Simulation summary

full-Heusler TaRu2Al, at 10 GPa
functional: PET-OMat-S (machine-learned potential)
lowest optical phonon at the zone centre (negative if imaginary): 184.6 cm⁻¹

CdHgSSe [No. 160], +2.4% uniaxial strain along [0001], other dimensions held
functional: LDA
lowest optical phonon at the zone centre (negative if imaginary): 30.84 cm⁻¹

VWC [No. 156]
functional: SevenNet-l3i5 (machine-learned potential)
lowest optical phonon at the zone centre (negative if imaginary): 164.9 cm⁻¹

ordered W0.5Mo0.5S2 [No. 187], +2.4% uniaxial strain along [11-20]
functional: PBE+D3(BJ)
lowest optical phonon at the zone centre (negative if imaginary): 31.64 cm⁻¹
mean electronic relative permittivity: 12.32
long-wavelength refractive index (mean over directions): 3.510